- Sc4Ga3N7 (R3m, rhombohedral): r2SCAN+rVV10 heat of formation -1.38 eV atom⁻¹